crystal & space group & case & method & remark & result \\
\hline
an extra K atom in amorphous WO3 & - & charge +1, mean over cells & PBEsol on r²SCAN geometries & not checked against measurements; a learned potential made the glass & Em (10 Å, from lowest-energy site) 0.62 eV \\
gaseous Ru(CO)2 & - & name: dicarbonylruthenium & ωB97M-V//ωB97X-D3(BJ) & - & weight of Ru-centered 4d orbitals in the vertical-ionization hole orbital 81 %; weight of Ru-centered 5s orbitals in the vertical-ionization hole orbital 14 %; rms radius of the hole orbital for vertical ionization 1.3 angstrom \\
polar o-HfO2 with 6.25% of the cations replaced by Sc and 1.56% of the O sites left vacant as compensation & - & (001) epitaxial film, 0% biaxial strain, alloy modeled by one Hf30Sc2O63 SQS & r²SCAN & not checked against measurements & a-axis lattice constant 5.240 angstrom; unit-cell edge b 5.030 angstrom; c 5.070 angstrom \\
cubic MgO & Fm-3m & knocked-on oxygen atom, 24.8 eV PKA bonded to 6 Mg, 184-atom supercell, 0 K, recoil along [-0.24 -0.73 1], 37° from the direction to a bonded neighbor, impact parameter 0.7 Å relative to the O atom 2.9 Å ahead, single trajectory & r²SCAN molecular dynamics & - & ΔE_pot at 29.05 fs (relative to the pristine crystal) 15.64 eV; ΔE_pot at 41.08 fs (relative to the pristine crystal) 18.56 eV; ΔE_pot at 63.23 fs (relative to the pristine crystal) 18.60 eV; ΔE_pot at 92.86 fs (relative to the pristine crystal) 16.73 eV; ΔE_pot at 141.38 fs (relative to the pristine crystal) 15.79 eV; ΔE_pot at 208.5 fs (relative to the pristine crystal) 15.16 eV \\
reaction Ru(CH2CHCH2)2(cod)(g) + 39 O3(g) → Ru(s) + 14 CO2(g) + 39 O2(g) + 11 H2O(g) & - & cod: 1,5-cyclooctadiene & optB88-vdW//rev-vdW-DF2 & this method missed its lab check, putting depositions too far uphill & electronic energy of reaction -134.49 eV; thermodynamic driving force as ΔG of reaction at 200 °C, each gas at 1 bar -150.89 eV; thermodynamic driving force as ΔG of reaction at 300 °C, each gas at 1 bar -154.44 eV; thermodynamic driving force as ΔG of reaction at 400 °C, each gas at 1 bar -157.90 eV \\
low-density amorphous InGaZnO4 (5.53 g/cm³) & - & H atom (neighbours Ga at 1.54 Å (which has 3 O); nearest O at 2.76 and 2.80 Å) at an O vacancy holding one H (charge 0; as H on metal; the missing O was bonded to 3 In and 1 Ga; nearest metals Ga at 1.9 Å, In at 2.6 Å, In at 2.6 Å, In at 3.2 Å and Ga at 3.2 Å) & HSE06 on r²SCAN geometries & a learned potential made the glass; this form is never the stable one in HSE06 & site-projected s spin magnetisation (PAW sphere) 0.005 electrons \\
beta-Si3N4 (0001) surface, 6.0 NH2/nm² + 6.0 NH/nm² & - & reaction N-SiCl3* + H → N-SiCl2* + HCl (ligand's removal by a hydrogen atom; following N-H* + SiCl4 → N-SiCl3* + HCl; the grafted Si is bonded to one NH of the surface), 1.50 nm² surface cell & rev-vdW-DF2//r²SCAN+rVV10 & not checked against measurements & E_ads before reaction (negative = bound) -0.12 eV; reaction energy after desorption of the gaseous product, relative to the separated reactants 0.02 eV; energy of reaction from isolated reactants to adsorbed products, before any product desorbs -0.11 eV; desorption energy of the gaseous product 0.13 eV \\
cubic NiAl & Pm-3m & Br bound to the Ni vacancy, Br adjacent to 8 Al and 6 Ni, including the cost of creating the Ni vacancy, relative to gas-phase Br2 and pure nickel & RPBE on rescaled r²SCAN geometries & not checked against measurements & solution energy without ZPE correction 4.78 eV; solution energy with zero-point vibrational energy (ZPVE) evaluated at the r2SCAN level 4.79 eV \\
amorphous SiBCN with 8% H (modelled as Si28B24N54C8H10) & - & reaction B-C + NH3 → B-NH2 + H-C of one molecule with one B-C bond, at one 1.72 Å bond picked for a low transition state, with the attacked B bonded to 1 N and 2 C, and the leaving C to 4 B at angles of 87°, 109° and 119° to the bond & rev-vdW-DF2 on r²SCAN+rVV10 geometries & the same calculation in r2SCAN+rVV10 missed its lab check on reaction energies; the glass is a bond-switching model; this glass's gap and easiest reactions may be those of defects & ΔE_rxn (vs. free molecule + empty glass, negative = favourable) -1.08 eV \\
gas-phase ion-pair formation e⁻ + HfCpH3 → HfCpH2⁺ + H⁻ + e⁻ & - & - & PBE0-D3(BJ)//ωB97X-D3(BJ) & not checked against measurements & minimum energy thermochemically required for the reaction at 0 K 8.94 eV \\
hydroxylated α-cristobalite SiO2(101) with 4.9 single silanols per nm² & - & reaction O-AlMe2* + O3 → O-AlMe(CH2-OOOH)* (oxidant's insertion; following O-H* + AlMe3 → O-AlMe2* + CH4; the grafted Al is bonded to one O and one OH of the surface), 1.63 nm² surface cell & HSE06-D3(BJ)//r²SCAN+rVV10 & not checked against measurements; a lower path may exist; one determinant describes ozone poorly & Ea (relative to the adsorbed state) 0.54 eV; TS energy vs. separated reactants 0.29 eV; reverse activation barrier Ea(rev) 2.21 eV \\
HfZrO4 & Cmmm & Gd on Hf's site & DD-RSH-CAM & a lower state may be missing; this method missed its lab check; 4f levels left out & acceptor level (0/-) above Ev 1.34 eV; acceptor level (0/-) below Ec 5.11 eV \\